DFT results

amorphous InGaO_x (In/Ga = 1/1), O atom (bonded to 3 Ga; 3.64 Å from the defect) at interstitial H (charge -1; as a hydroxyl; nearest metals Ga at 2.4 Å, Ga at 2.4 Å, Ga at 2.6 Å, In at 2.9 Å and In at 3.1 Å) | HSE06 on r2SCAN geometries (remark: such values missed their lab check; a learned potential made the glass; it may ionize in a larger cell; metals trap two of the electrons, and in HSE06 such forms are almost never as stable as charge +1; includes a lasting rearrangement of the glass) | C_Q(¹⁷O) 6.15 MHz
amorphous InGaZnO4, O atom (bonded to 3 In; 3.09 Å from the defect) at interstitial H (charge +1; as a hydroxyl; nearest metals Ga at 2.5 Å, Zn at 2.6 Å, Zn at 2.7 Å, In at 2.7 Å and Zn at 3.1 Å) | HSE06 on r2SCAN geometries (remark: such values missed their lab check; a learned potential made the glass) | C_Q(¹⁷O) 4.76 MHz
amorphous InZnO_x (In/Zn = 1/1), O atom (bonded to 1 In and 3 Zn; 3.27 Å from the defect) at an O vacancy holding one H (charge +1; as H on metal; the missing O was bonded to 4 In; nearest metals In at 2.1 Å, In at 2.2 Å, In at 2.2 Å, In at 2.4 Å and Zn at 3.5 Å) | r2SCAN (remark: such values missed their lab check; a learned potential made the glass) | C_Q(¹⁷O) -3.86 MHz | EFG tensor asymmetry 0.86
amorphous InZnO_x (In/Zn = 1/5), O atom (bonded to 1 In and 3 Zn; 3.65 Å from the defect) at interstitial H (charge +1; as a hydroxyl; nearest metals Zn at 2.4 Å, Zn at 2.5 Å, Zn at 2.5 Å, Zn at 2.6 Å and Zn at 2.7 Å) | r2SCAN (remark: such values missed their lab check; a learned potential made the glass; includes a lasting rearrangement of the glass) | C_Q(¹⁷O) -2.58 MHz | EFG tensor asymmetry 0.07
amorphous In-Ga-Zn oxide (In:Ga:Zn = 4:2:3), O atom (bonded to 2 In and 1 Ga; 2.48 Å from the defect) at interstitial H (charge -1; as H on metal; nearest metals In at 1.8 Å, In at 2.1 Å, Zn at 2.5 Å, Ga at 2.5 Å and Zn at 3.2 Å) | HSE06 on r2SCAN geometries (remark: such values missed their lab check; a learned potential made the glass; usually not the lowest form at this charge) | C_Q(¹⁷O) 5.02 MHz
amorphous In-Ga-Zn oxide (In:Ga:Zn = 2:1:1), O atom (bonded to 2 In and 2 Ga at 1.86 to 2.27 Å), defect-free, quenched sample 1 | LAK on r2SCAN geometries (remark: such values missed their lab check; a learned potential made the glass) | C_Q(¹⁷O) 2.23 MHz
amorphous GaZnO_x (Ga/Zn = 1/5), O atom (bonded to 1 Ga and 3 Zn; 2.98 Å from the defect) at an O vacancy holding one H (charge -1; as H on metal; the missing O was bonded to 4 Zn; nearest metals Zn at 1.4 Å, Zn at 1.6 Å, Zn at 1.8 Å, Zn at 2.2 Å and Zn at 3.6 Å) | r2SCAN (remark: such values missed their lab check; a learned potential made the glass; metals trap two of the electrons, and in HSE06 such forms are almost never as stable as charge +1) | C_Q(¹⁷O) -3.39 MHz | EFG tensor asymmetry 0.62
amorphous indium gallium zinc oxide with an atomic ratio of In:Ga:Zn = 2:2:1, O atom (bonded to 1 In and 2 Ga; 2.87 Å from the defect) at interstitial H (charge -1; as a hydroxyl; nearest metals Zn at 2.4 Å, In at 2.7 Å, In at 2.8 Å, Ga at 2.9 Å and In at 3.1 Å) | HSE06 on r2SCAN geometries (remark: such values missed their lab check; a learned potential made the glass; metals trap two of the electrons, and in HSE06 such forms are almost never as stable as charge +1; the sign means little, as η is near 1) | C_Q(¹⁷O) 5.18 MHz
amorphous In-Ga-Zn oxide (In:Ga:Zn = 2:1:2), O atom (bonded to 1 In and 2 Zn; to 2 In and 1 Zn without the defect; 3.25 Å from the defect) at an O vacancy holding one H (charge -1; as H on metal; the missing O was bonded to 1 In, 1 Ga and 2 Zn; nearest metals Ga at 1.5 Å, In at 1.9 Å, Zn at 2.2 Å, In at 3.0 Å and In at 3.6 Å) | LAK on r2SCAN geometries (remark: such values missed their lab check; a learned potential made the glass; metals trap two of the electrons, and in HSE06 such forms are almost never as stable as charge +1) | C_Q(¹⁷O) -2.10 MHz
amorphous indium gallium zinc oxide with an atomic ratio of In:Ga:Zn = 1:2:1, O atom (bonded to 2 Ga and 1 Zn at 1.79 to 1.96 Å), quenched sample no. 4, free of defects | r2SCAN (remark: such values missed their lab check; a learned potential made the glass) | C_Q(¹⁷O) 4.74 MHz | EFG tensor asymmetry 0.68
amorphous indium gallium zinc oxide with an atomic ratio of In:Ga:Zn = 1:1:4, O atom (bonded to 1 In and 3 Zn; 3.78 Å from the defect) at interstitial H (charge -1; as a hydroxyl; nearest metals Zn at 2.3 Å, In at 2.6 Å, Ga at 2.7 Å, In at 2.8 Å and Ga at 2.8 Å) | LAK on r2SCAN geometries (remark: such values missed their lab check; a learned potential made the glass; it may ionize in a larger cell; metals trap two of the electrons, and in HSE06 such forms are almost never as stable as charge +1) | C_Q(¹⁷O) 2.89 MHz
amorphous indium gallium zinc oxide with an atomic ratio of In:Ga:Zn = 1:1:2, O atom (bonded to 1 In, 1 Ga and 2 Zn at 1.86 to 2.31 Å), quenched sample no. 5, free of defects | r2SCAN with semicore states (remark: such values missed their lab check; a learned potential made the glass) | C_Q(¹⁷O) 3.25 MHz